Relaxed structures from a DFT study of Si on Hf's site near the interface of HfO2 on Si(001)

They can include metastable forms and reference structures, such as a clean host or a free molecule. Learned potentials proposed many of the starting structures, and made any amorphous part.

A periodic cell (H4Hf38O90Si105), relaxed in HSE06:
237
Lattice="10.8885 0 0 0 10.8885 0 -0.3885 -0.5417 31.6355" pbc="T T T"
O 1.318 9.326 0.184
O 1.183 4.117 0.287
Si 7.619 8.364 0.382
Si 0.162 10.467 0.419
Si 5.343 10.687 0.44
Si 2.407 3.056 0.544
Si 5.825 4.955 0.732
Si 10.872 5.165 0.669
Si 2.38 8.199 0.71
Si 7.433 3.16 0.757
Si 1.241 1.294 1.688
Si 9.316 9.454 1.689
Si 6.526 1.309 1.848
Si 9.302 4 1.93
Si 3.972 4.082 1.932
Si 6.692 6.774 1.9
Si 3.921 9.476 1.895
Si 1.138 6.718 1.987
Si 8.006 -0.05 3.111
Si 10.724 2.575 3.148
Si 2.547 -0.008 3.185
Si 5.277 8.096 3.235
Si 10.614 8.124 3.2
Si 5.208 2.628 3.283
Si 2.585 5.411 3.282
Si 8.047 5.445 3.293
Si 9.352 1.27 4.537
Si 1.189 3.982 4.533
Si 1.15 9.49 4.514
Si 6.663 9.484 4.53
Si 3.872 1.285 4.634
Si 6.625 4.03 4.564
Si 3.912 6.771 4.627
Si 9.379 6.772 4.656
Si 5.288 -0.077 5.918
Si 10.694 -0.075 5.916
Si 8 2.653 5.896
Si 5.268 5.376 5.946
Si 10.755 5.364 5.925
Si 2.512 8.134 5.913
Si 7.983 8.132 5.944
Si 2.52 2.659 5.955
Si 1.157 1.287 7.282
Si 6.641 1.294 7.28
Si 3.902 4.015 7.307
Si 9.364 4.01 7.257
Si 1.202 6.736 7.299
Si 6.631 6.751 7.282
Si 3.905 9.461 7.265
Si 9.352 9.464 7.309
Si 2.543 -0.07 8.61
Si 5.274 2.644 8.649
Si 10.703 2.655 8.634
Si 8.012 5.383 8.603
Si 5.249 8.089 8.628
Si 7.989 -0.067 8.66
Si 2.556 5.379 8.673
Si 10.711 8.087 8.654
Si 3.884 1.272 9.99
Si 9.359 1.304 10.003
Si 1.179 3.996 10.009
Si 6.657 4.039 9.966
Si 3.93 6.734 10.027
Si 9.357 6.707 10.008
Si 6.603 9.441 9.992
Si 1.21 9.455 9.985
Si -0.139 -0.055 11.329
Si 5.224 -0.099 11.347
Si 8.009 2.697 11.331
Si 7.947 8.045 11.333
Si 2.536 2.625 11.366
Si 5.303 5.358 11.362
Si 10.726 5.355 11.381
Si 2.56 8.1 11.362
Si 6.573 1.353 12.595
Si 9.348 9.44 12.575
Si 3.93 3.979 12.69
Si 1.238 6.709 12.714
Si 1.195 1.276 12.773
Si 9.374 4.001 12.763
Si 6.628 6.695 12.781
Si 3.895 9.432 12.773
Si 7.974 -0.015 13.797
Si 10.688 8.089 13.939
Si 5.251 2.622 14.08
Si -0.139 2.662 14.149
Si 2.653 5.349 14.079
Si 8.004 5.323 14.148
Si 5.233 8.04 14.138
Si 2.542 -0.093 14.159
Si 6.685 9.548 15.18
Si 9.262 1.223 15.279
Si 9.438 6.722 15.385
Si 1.12 9.372 15.389
Si 3.929 1.264 15.539
Si 6.61 3.94 15.495
Si 1.297 4.036 15.493
Si 3.951 6.645 15.616
Si 8.186 8.357 16.461
Si 2.011 7.572 16.6
Si 10.363 10.543 16.586
Si 5.559 0.022 16.729
Si 7.721 2.264 16.708
Si 0.344 5.846 16.65
Si 2.883 2.916 16.892
Si 5.2 5.074 17.024
O 9.295 9.403 17.099
O 6.612 1.164 17.287
O 4.032 3.959 17.534
O 7.061 7.744 17.452
O -0.009 0.563 17.814
H 8.401 2.85 17.889
H 2.202 7.978 18.015
O 5.026 10.015 18.03
O 0.012 5.421 18.18
O 2.378 2.364 18.364
O 5.923 5.479 18.413
Hf 6.111 8.367 19.053
Hf 0.902 1.355 19.369
O 7.878 9.229 19.463
O 4.004 7.996 19.607
O 1.686 10.33 19.675
O 10.587 2.869 19.823
Hf 3.68 10.049 19.802
Hf 10.176 4.881 19.915
O 8.669 6.192 19.882
O 8.091 0.831 19.964
O 4.263 1.112 20.008
O 5.904 3.031 20.045
Hf 3.83 3.218 20.11
Hf 6.789 5.018 20.289
Si 8.91 10.268 20.308
O 10.022 8.94 20.429
O 8.472 3.823 20.513
O 2.435 4.652 20.451
O 6.543 7.172 20.573
O 5.61 9.858 20.701
O 10.323 0.388 20.769
Hf 6.191 1.108 20.782
O 4.796 5.124 20.955
O 2.035 2.02 21.064
Hf 3.354 6.651 21.081
Hf 8.382 7.762 21.16
Hf 9.214 2.152 21.352
Hf 0.863 9.607 21.516
O 0.307 5.323 21.563
O 1.516 7.689 21.558
O 3.067 10.05 21.732
O 8.151 9.964 21.768
O 7.352 2.032 22.197
O 3.971 3.002 22.18
Hf 1.663 3.859 22.272
O 4.452 7.645 22.336
O 6.886 5.07 22.428
O 9.162 6.458 22.511
O -0.253 2.885 22.584
O 5.244 0.627 22.653
Hf 3.174 0.984 22.711
Hf 5.537 9.174 22.824
O 3.034 5.498 22.907
Hf 0.212 6.819 23.048
O 7.323 8.09 23.095
O 10.351 8.811 23.055
O 1.133 -0.09 23.191
Hf 5.025 4.598 23.156
O 9.208 0.814 23.537
O 2.041 2.352 23.695
Hf 8.663 9.775 23.772
Hf 7.818 6.045 24.023
Hf 0.206 1.548 24.099
Hf 6.823 1.533 24.103
O 0.889 5.092 24.087
O 5.948 3.274 24.315
O 6.721 10.385 24.288
O 1.711 7.773 24.357
O 3.312 -0.17 24.507
O 5.74 6.042 24.522
O 4.939 8.67 24.784
O 9.977 6.694 24.89
Hf 2.643 6.02 24.962
O 3.694 4.294 25.079
O 8.535 4.484 25.24
Hf 1.666 9.63 25.263
O 0.256 2.911 25.565
O 5.19 1.374 25.651
O 0.727 0.446 25.783
O 7.956 1.549 25.834
Hf 10.533 4.863 25.796
O 7.665 7.183 25.758
O 8.86 9.68 25.762
Hf 4.732 10.344 25.959
Hf 5.69 7.316 26.105
Hf 4.4 3.046 26.394
O 3.686 6.881 26.497
O 1.439 5.714 26.57
Hf 9.433 7.823 26.589
O 0.349 8.769 26.726
O 3.026 9.561 26.804
Hf 7.83 3.319 26.907
O 5.969 4.196 26.907
O 6.219 9.25 27.045
O 2.543 2.731 27.346
Hf 8.029 -0.091 27.367
Hf 0.506 1.866 27.369
O 9.807 3.444 27.382
O 9.905 6.045 27.537
O 9.845 0.549 27.893
O 4.499 0.345 27.985
O 7.14 1.738 28.114
Hf 2.388 6.715 28.14
O 6.16 6.759 28.089
O 8.92 8.945 28.242
O 1.452 0.26 28.563
O 3.716 5.311 28.675
Hf -0.055 9.766 28.707
O 4.758 2.973 28.783
O 7.841 4.362 28.764
Hf 5.877 4.913 28.898
Hf 3.125 9.97 28.861
Hf 10.146 4.676 29.044
O 1.646 8.503 29.005
O 0.573 3.021 29.088
O 6.922 -0.437 29.212
Hf 2.546 3.647 29.168
O 1.249 5.406 29.199
O 4.351 8.42 29.191
Hf 6.341 8.494 29.19
Hf 5.653 1.195 29.319
O 7.452 7.35 30.485
O 10.238 10.257 30.538
O 4.407 -0.063 30.652
O 2.785 2.439 30.746
O 5.371 4.85 30.809
H 7.25 2.281 30.909
O 9.797 5.123 30.935
H 2.643 6.99 31.185
O 6.063 8.997 31.573

A periodic cell (H4Hf38O90Si105), relaxed in HSE06:
237
Lattice="10.8885 0 0 0 10.8885 0 -0.3885 -0.5417 31.6355" pbc="T T T"
O 6.536 9.624 0.017
O 1.352 9.372 0.178
O 1.193 4.164 0.318
Si 7.66 8.424 0.424
Si 0.175 10.491 0.404
Si 5.426 10.775 0.475
Si 2.401 3.087 0.58
Si 10.864 5.206 0.65
Si 5.852 4.986 0.728
Si 2.414 8.251 0.72
Si 7.461 3.197 0.793
Si 1.228 1.33 1.704
Si 9.349 9.505 1.729
Si 6.564 1.37 1.925
Si 3.988 4.127 1.94
Si 6.695 6.82 1.907
Si 3.95 9.548 1.892
Si 9.312 4.06 1.961
Si 1.14 6.77 1.975
Si 2.554 0.038 3.198
Si 8.037 0 3.161
Si 10.726 2.624 3.174
Si 5.282 8.151 3.245
Si 10.638 8.17 3.229
Si 5.218 2.692 3.323
Si 2.587 5.463 3.281
Si 8.044 5.5 3.319
Si 1.194 4.038 4.55
Si 1.161 9.545 4.548
Si 9.363 1.33 4.585
Si 6.625 4.095 4.608
Si 3.906 6.83 4.639
Si 6.667 9.533 4.555
Si 3.868 1.343 4.655
Si 9.377 6.83 4.68
Si 5.284 -0.023 5.94
Si 7.996 2.711 5.938
Si 10.751 5.417 5.947
Si 2.513 8.186 5.946
Si 10.702 -0.018 5.961
Si 2.517 2.718 5.981
Si 5.258 5.443 5.981
Si 7.98 8.187 5.977
Si 6.627 1.35 7.315
Si 1.159 1.355 7.324
Si 3.887 4.077 7.341
Si 9.36 4.074 7.293
Si 1.189 6.792 7.33
Si 6.621 6.817 7.321
Si 3.901 9.522 7.298
Si 9.339 9.525 7.347
Si 2.541 -0.006 8.649
Si 7.997 5.443 8.64
Si 7.969 -0.007 8.706
Si 5.256 2.702 8.684
Si 10.697 2.723 8.676
Si 2.535 5.437 8.714
Si 10.693 8.141 8.689
Si 5.239 8.158 8.672
Si 3.871 1.336 10.043
Si 9.344 1.373 10.038
Si 6.639 4.095 9.999
Si 1.189 9.521 10.009
Si 1.153 4.068 10.072
Si 3.911 6.799 10.059
Si 9.328 6.773 10.054
Si 6.576 9.513 10.058
Si 5.204 -0.017 11.43
Si 10.728 0.006 11.361
Si 2.512 2.684 11.419
Si 7.992 2.76 11.373
Si 5.281 5.415 11.39
Si 10.68 5.426 11.446
Si 7.919 8.106 11.393
Si 2.534 8.171 11.385
Si 9.322 9.518 12.622
Si 6.581 1.435 12.678
Si 3.916 4.044 12.726
Si 1.202 6.805 12.746
Si 1.154 1.332 12.82
Si 9.315 4.068 12.835
Si 6.589 6.743 12.83
Si 3.836 9.5 12.824
Si 7.97 0.044 13.89
Si 10.657 8.188 13.998
Si 5.257 2.725 14.143
Si 2.601 5.419 14.068
Si 2.491 -0.018 14.232
Si 10.703 2.714 14.196
Si 7.937 5.383 14.247
Si 5.176 8.09 14.162
Si 6.63 9.588 15.213
Si 9.21 1.322 15.41
Si 9.424 6.794 15.422
Si 3.945 1.332 15.542
Si 1.268 4.098 15.476
Si 1.058 9.455 15.515
Si 3.853 6.712 15.613
Si 6.525 4.05 15.671
Si 8.067 8.338 16.496
Si 1.938 7.612 16.649
Si 0.306 5.867 16.676
Si 10.25 10.586 16.728
Si 5.496 0.019 16.78
Si 7.617 2.32 16.847
Si 2.832 2.943 16.846
Si 5.006 5.222 17.138
O 9.071 9.482 17.336
O 6.584 1.12 17.383
O 7.045 7.657 17.5
O 3.898 4.02 17.576
H 8.336 2.856 18.022
O 4.88 9.932 17.979
O 2.178 2.146 18.095
H 2.14 7.973 18.067
O -0.023 5.401 18.186
O 10.31 0.253 18.298
O 5.527 5.929 18.518
Hf 5.853 8.08 19.042
Si 8.978 10.217 19.114
O 7.419 9.598 19.273
Hf 0.979 1.387 19.518
O 1.641 10.292 19.493
O 6.012 3.408 19.619
O 3.802 7.928 19.584
Hf 3.615 10.065 19.735
O 10.611 2.89 19.798
O 8.681 6.297 19.812
O 8.455 0.749 19.852
Hf 10.134 4.901 19.943
O 4.581 1.02 20.034
O 9.816 9.154 20.057
Hf 4.151 3.217 20.238
Hf 6.851 5.066 20.39
O 2.595 4.56 20.456
O 8.523 3.854 20.612
Hf 6.53 0.351 20.668
O 6.602 7.262 20.683
O 5.343 9.53 20.7
O 2.267 2.044 20.952
O -0.095 0.601 21.134
O 4.878 5.113 21.117
Hf 3.282 6.585 21.108
Hf 8.49 7.879 21.171
Hf 9.256 2.065 21.335
Hf 0.75 9.659 21.445
O 0.425 5.283 21.49
O 1.459 7.675 21.514
O 2.809 10.193 21.65
O 7.29 1.802 21.922
O 7.558 9.845 21.876
O 4.259 2.85 22.249
Hf 1.677 3.782 22.214
O 4.372 7.589 22.348
O 6.953 5.023 22.45
O 9.176 6.333 22.364
O 5.361 0.309 22.638
O -0.24 2.885 22.6
O 10.046 8.669 22.571
Hf 3.398 0.916 22.669
Hf 5.687 8.971 22.802
O 3.04 5.356 22.914
Hf 0.201 6.748 22.967
Hf 5.113 4.531 23.227
O 7.469 7.954 23.258
O 9.107 0.817 23.405
O 0.814 10.368 23.443
O 2.042 2.147 23.54
Hf 8.632 9.748 23.733
Hf 6.855 1.454 23.925
Hf 0.22 1.415 24.025
O 0.879 5.021 24.024
Hf 7.88 6.007 24.008
O 6.266 3.264 24.262
O 1.651 7.663 24.322
O 3.304 -0.268 24.407
O 5.771 6 24.524
O 6.749 10.329 24.468
O 4.982 8.583 24.747
O 9.95 6.66 24.793
Hf 2.647 5.925 24.917
O 3.75 4.172 25.081
O 8.587 4.43 25.189
Hf 1.659 9.555 25.215
O 5.1 1.399 25.448
O 0.26 2.812 25.478
O 7.972 1.469 25.741
Hf 10.54 4.756 25.722
O 8.964 9.59 25.666
O 0.804 0.418 25.794
O 7.674 7.041 25.849
Hf 4.822 10.319 25.814
Hf 5.696 7.261 26.12
Hf 4.339 2.926 26.473
O 1.44 5.581 26.506
O 3.668 6.797 26.464
Hf 9.451 7.734 26.56
O 0.389 8.677 26.72
O 3.128 9.487 26.723
Hf 7.784 3.256 26.759
O 5.919 4.125 26.878
O 6.247 9.204 27.012
Hf 8.026 -0.131 27.261
Hf 0.476 1.804 27.325
O 9.775 3.347 27.301
O 2.478 2.684 27.368
O 9.934 5.955 27.471
O 9.845 0.454 27.839
O 4.524 0.376 27.866
O 7.142 1.699 28.004
Hf 2.305 6.607 28.075
O 6.104 6.726 28.125
O 8.92 8.867 28.186
O 1.452 0.193 28.538
O 7.832 4.32 28.682
O 3.657 5.262 28.683
Hf -0.048 9.704 28.684
Hf 3.15 9.912 28.687
O 4.734 2.934 28.776
Hf 5.854 4.855 28.862
O 1.703 8.431 28.945
Hf 10.047 4.581 28.99
O 6.982 -0.443 29.142
O 0.495 2.953 29.082
Hf 2.456 3.608 29.188
O 1.179 5.337 29.163
Hf 6.436 8.489 29.17
Hf 5.672 1.154 29.257
O 4.479 8.571 29.296
O 7.516 7.406 30.534
O 10.235 10.22 30.513
O 4.574 0.094 30.714
O 2.744 2.44 30.772
O 5.421 4.835 30.793
O 9.777 5.079 30.895
H 7.289 2.292 30.957
H 2.676 7.023 31.206

A periodic cell (H4Hf38O90Si105, charge -1, net moment 1 μB), relaxed in HSE06:
237
Lattice="10.8885 0 0 0 10.8885 0 -0.3885 -0.5417 31.6355" pbc="T T T"
O 1.309 9.32 0.185
O 1.187 4.121 0.282
Si 7.609 8.354 0.394
Si 0.157 10.464 0.437
Si 5.331 10.676 0.45
Si 2.402 3.053 0.563
Si 5.818 4.951 0.747
Si 10.873 5.162 0.684
Si 2.369 8.197 0.73
Si 7.424 3.155 0.773
Si 1.235 1.291 1.704
Si 9.307 9.448 1.698
Si 6.516 1.299 1.857
Si 9.3 3.996 1.941
Si 3.966 4.078 1.948
Si 6.684 6.769 1.915
Si 3.911 9.473 1.912
Si 1.131 6.714 2.007
Si 8 10.832 3.118
Si 2.541 -0.009 3.2
Si 10.717 2.57 3.159
Si 5.27 8.09 3.247
Si 10.603 8.12 3.212
Si 5.2 2.619 3.293
Si 2.581 5.408 3.296
Si 8.045 5.441 3.303
Si 9.347 1.262 4.548
Si 1.184 3.976 4.544
Si 1.142 9.486 4.525
Si 6.658 9.479 4.539
Si 6.622 4.023 4.572
Si 3.908 6.766 4.643
Si 3.866 1.281 4.651
Si 9.372 6.768 4.672
Si 5.282 -0.08 5.92
Si 10.686 -0.078 5.921
Si 7.998 2.646 5.896
Si 5.265 5.371 5.948
Si 10.75 5.36 5.926
Si 2.507 8.129 5.915
Si 7.976 8.127 5.947
Si 2.514 2.655 5.96
Si 1.152 1.282 7.286
Si 6.637 1.289 7.28
Si 3.898 4.012 7.309
Si 9.362 4.004 7.256
Si 1.199 6.731 7.3
Si 6.627 6.746 7.286
Si 3.901 9.456 7.266
Si 9.347 9.459 7.311
Si 2.541 -0.074 8.6
Si 7.985 -0.069 8.65
Si 5.27 2.639 8.638
Si 10.697 2.651 8.625
Si 8.012 5.379 8.592
Si 5.243 8.082 8.618
Si 10.707 8.08 8.643
Si 2.554 5.377 8.664
Si 3.882 1.267 9.979
Si 9.354 1.3 9.995
Si 1.175 3.993 9.998
Si 6.654 4.035 9.953
Si 3.927 6.73 10.019
Si 9.356 6.701 9.999
Si 1.207 9.45 9.974
Si 6.598 9.437 9.981
Si 5.221 -0.102 11.33
Si 10.747 -0.06 11.311
Si 2.534 2.621 11.347
Si 8.006 2.693 11.315
Si 5.301 5.354 11.344
Si 7.946 8.041 11.313
Si 2.556 8.095 11.346
Si 10.726 5.353 11.365
Si 6.571 1.348 12.58
Si 9.346 9.434 12.559
Si 3.929 3.974 12.672
Si 9.373 3.997 12.746
Si 1.237 6.704 12.702
Si 1.194 1.272 12.755
Si 6.628 6.691 12.762
Si 3.892 9.429 12.757
Si 7.973 -0.019 13.779
Si 10.687 8.086 13.921
Si 2.54 -0.095 14.14
Si 5.249 2.617 14.059
Si -0.138 2.659 14.131
Si 2.654 5.343 14.061
Si 8.003 5.321 14.128
Si 5.232 8.036 14.119
Si 6.683 9.544 15.165
Si 9.264 1.219 15.263
Si 9.437 6.718 15.368
Si 1.118 9.371 15.371
Si 3.928 1.261 15.524
Si 6.609 3.935 15.474
Si 1.297 4.033 15.481
Si 3.954 6.638 15.6
Si 8.189 8.357 16.443
Si 0.345 5.847 16.634
Si 2.013 7.57 16.579
Si 10.364 10.541 16.572
Si 5.56 0.023 16.714
Si 7.72 2.261 16.687
Si 2.886 2.915 16.879
Si 5.204 5.066 17.008
O 9.294 9.402 17.091
O 6.613 1.163 17.279
O 4.036 3.954 17.536
O 7.072 7.749 17.453
O -0.005 0.552 17.813
H 8.399 2.849 17.871
H 2.205 7.976 17.996
O 5.031 10.022 18.031
O 0.015 5.431 18.173
O 2.384 2.363 18.359
O 5.936 5.463 18.399
Hf 6.12 8.382 19.04
Hf 0.907 1.355 19.356
O 7.89 9.229 19.472
O 4.009 8.001 19.61
O 1.696 10.335 19.683
O 10.598 2.876 19.814
Hf 3.689 10.053 19.801
Hf 10.187 4.891 19.905
O 8.678 6.198 19.891
O 8.099 0.831 19.961
O 4.268 1.117 20.011
O 5.907 3.034 20.049
Hf 3.83 3.222 20.098
Hf 6.792 5.025 20.271
Si 8.921 10.271 20.314
O 2.437 4.66 20.449
O 10.03 8.94 20.447
O 8.478 3.828 20.495
O 6.541 7.174 20.555
O 5.62 9.865 20.704
O 10.331 0.394 20.767
Hf 6.198 1.113 20.781
O 4.8 5.13 20.947
O 2.04 2.028 21.06
Hf 3.361 6.656 21.081
Hf 8.371 7.767 21.161
Hf 9.222 2.162 21.334
Hf 0.872 9.614 21.521
O 0.307 5.33 21.566
O 1.524 7.696 21.567
O 3.086 10.052 21.737
O 8.167 9.973 21.776
O 7.371 2.03 22.191
O 3.971 3.013 22.176
Hf 1.668 3.865 22.269
O 4.46 7.644 22.339
O 6.894 5.093 22.417
O 9.168 6.482 22.525
O -0.253 2.886 22.581
O 5.252 0.643 22.652
Hf 3.179 0.997 22.708
Hf 5.523 9.188 22.832
O 3.04 5.497 22.912
Hf 0.22 6.827 23.058
O 7.312 8.101 23.091
O 10.372 8.828 23.085
O 1.145 -0.07 23.179
Hf 5.039 4.604 23.151
O 9.207 0.813 23.564
O 2.044 2.363 23.695
Hf 8.663 9.774 23.781
Hf 7.819 6.049 24.028
Hf 6.838 1.54 24.101
Hf 0.209 1.554 24.1
O 0.893 5.096 24.093
O 5.989 3.287 24.279
O 6.715 10.391 24.295
O 1.726 7.77 24.366
O 3.32 -0.166 24.503
O 5.743 6.046 24.527
O 4.936 8.675 24.793
O 9.985 6.698 24.901
Hf 2.651 6.01 24.971
O 3.708 4.285 25.1
O 8.538 4.491 25.249
Hf 1.671 9.631 25.269
O 0.258 2.915 25.57
O 5.183 1.399 25.651
O 0.734 0.451 25.782
O 7.949 1.55 25.847
Hf 10.536 4.868 25.808
O 7.668 7.193 25.758
O 8.851 9.683 25.773
Hf 4.737 10.359 25.962
Hf 5.693 7.324 26.113
Hf 4.386 3.043 26.439
O 3.691 6.882 26.503
O 1.446 5.715 26.58
Hf 9.438 7.829 26.597
O 0.35 8.777 26.721
O 3.029 9.573 26.803
Hf 7.829 3.319 26.917
O 5.97 4.191 26.917
O 6.214 9.255 27.052
Hf 8.026 -0.094 27.382
Hf 0.502 1.868 27.378
O 2.532 2.732 27.371
O 9.808 3.449 27.387
O 9.906 6.051 27.546
O 9.844 0.551 27.9
O 4.502 0.351 27.992
O 7.142 1.736 28.131
O 6.161 6.76 28.096
Hf 2.404 6.719 28.155
O 8.928 8.948 28.251
O 1.452 0.263 28.567
O 3.719 5.301 28.68
Hf -0.055 9.77 28.727
O 4.758 2.969 28.79
O 7.845 4.363 28.771
Hf 5.88 4.913 28.913
Hf 3.125 9.976 28.871
O 1.641 8.509 29.004
O 0.564 3.022 29.099
Hf 10.144 4.681 29.058
O 6.917 -0.444 29.222
Hf 2.533 3.649 29.196
O 1.251 5.41 29.207
O 4.326 8.397 29.173
Hf 6.322 8.49 29.213
Hf 5.656 1.194 29.341
O 7.439 7.34 30.49
O 10.24 10.263 30.549
O 4.397 -0.085 30.645
O 2.781 2.431 30.758
O 5.371 4.843 30.817
H 7.224 2.279 30.915
O 9.801 5.125 30.944
H 2.634 6.99 31.201
O 6.044 8.981 31.562
